Calculated properties

| Crystal | Space group | Case | Method | Remark | Result |
|---|---|---|---|---|---|
| HfSiO$_4$ (hafnium orthosilicate) | I4$_1$/amd | phosphorus replacing silicon neighboring fluorine replacing oxygen (P$_\text{Si}$–F$_\text{O}$), charge +1, spin 1/2, about Cs symmetry, nucleus: Hf with 7 O at 2.09 to 2.26 Å and 1 F at 2.22 Å, 3.52 Å from the atom with the most spin | PBEsol on HSE06 geometries | this charge is never the stable one | spin-up minus spin-down electron count in the atom's Voronoi cell 0.014 electrons |
| 3C-SiC | F-43m | Be on Si's site, 3C polytype, charge -1, spin 1/2, about C3v symmetry, nucleus: Si with 4 C at 1.88 to 1.89 Å, 4.64 Å from the atom with the most spin, mean of 3 alike | hybrid DFT (HSE06) | - | spin-up minus spin-down electron count in the atom's Voronoi cell 0.005 electrons; spin-up minus spin-down p occupation in the atom's PAW sphere 0.002 electrons; d-orbital spin population in the atom's PAW sphere 0.001 electrons |
| A-lanthanum(III) oxide | - | nitrogen replacing oxygen neighboring nitrogen replacing oxygen (N$_\text{O}$–N$_\text{O}$), charge -1, spin 1/2, on the O site with 6 La at a mean 2.73 Å and the O site with 4 La at a mean 2.39 Å, about Cs symmetry, nucleus: La with 6 O at 2.35 to 2.74 Å and 1 N at 2.74 Å, 2.74 Å from the atom with the most spin, mean of 2 alike | r2SCAN on HSE06 geometries | this charge is never the stable one | spin-up minus spin-down electron count in the atom's Voronoi cell 0.011 electrons |
| β-Si3N4 | P63/m | P on Si's site next to Ti on Si's site, charge 0, spin 1/2, about C1 symmetry, nucleus: Si with 4 N at 1.73 to 1.74 Å, 4.59 Å from the atom with the most spin | hybrid DFT (HSE06) | - | spin-up minus spin-down electron count in the atom's Voronoi cell 0.003 electrons; integrated s spin density inside the atomic PAW sphere 0.001 electrons; spin-up minus spin-down p occupation in the atom's PAW sphere 0.002 electrons |
| diamond cubic Si | Fd-3m | Au on Si's site next to interstitial Fe, charge 0, spin 3/2, about Cs symmetry, nucleus: Si with 4 Si at 2.34 to 2.35 Å, 4.74 Å from the atom with the most spin, mean of 2 alike | r2SCAN on HSE06 geometries | - | spin-up minus spin-down electron count in the atom's Voronoi cell 0.026 electrons |
| monoclinic hafnium dioxide | P2$_1$/c | interstitial copper atom neighboring lutetium replacing hafnium (Cu$_\text{i}$–Lu$_\text{Hf}$), charge +1, spin 1/2, about C1 symmetry, nucleus: Hf with 7 O at 2.05 to 2.20 Å and 1 Cu at 2.55 Å, 2.55 Å from the atom with the most spin | hybrid DFT (HSE06) | - | spin-up minus spin-down electron count in the atom's Voronoi cell -0.005 electrons; d-orbital spin population in the atom's PAW sphere -0.004 electrons |
| rutile SnO2 | P42/mnm | Sc on Sn's site, charge +1, spin 1, about C2v symmetry, nucleus: Sn with 6 O at 2.00 to 2.18 Å, 2.18 Å from the atom with the most spin, mean of 2 alike | PBEsol on HSE06 geometries | not a gapped ground state in this method | spin-up minus spin-down electron count in the atom's Voronoi cell -0.006 electrons |
| diamond (carbon) | - | substitutional mercury (Hg$_\text{C}$), charge 0, spin 1, about C2v symmetry, nucleus: C with 4 C at 1.51 to 1.55 Å, 4.61 Å from the atom with the most spin, mean of 4 alike | r2SCAN on HSE06 geometries | - | spin-up minus spin-down electron count in the atom's Voronoi cell 0.018 electrons |
| cubic Y2O3 | Ia-3 | Fe on Y's site, charge +2, spin 3/2, on the Y site with 6 O at a mean 2.28 Å, about S6 symmetry, nucleus: Y with 6 O at 2.21 to 2.42 Å, 3.47 Å from the atom with the most spin, mean of 6 alike | r2SCAN on HSE06 geometries | - | spin-up minus spin-down electron count in the atom's Voronoi cell 0.004 electrons |
| monoclinic zirconium oxide | - | palladium replacing zirconium (Pd$_\text{Zr}$), charge -3, spin 1/2, about C1 symmetry, nucleus: Zr with 7 O at 2.06 to 2.32 Å, 2.93 Å from the atom with the most spin | DD-PBE0 on HSE06 geometries | - | spin-up minus spin-down electron count in the atom's Voronoi cell -0.004 electrons |
| HfZrO4 | Pc | Al on Zr's site next to W on Hf's site, polar orthorhombic phase, Hf and Zr in alternate (001) planes, charge -3, spin 1, about C1 symmetry, nucleus: Zr with 7 O at 2.04 to 2.29 Å, 3.44 Å from the atom with the most spin | PBEsol on HSE06 geometries | - | spin-up minus spin-down electron count in the atom's Voronoi cell 0.019 electrons |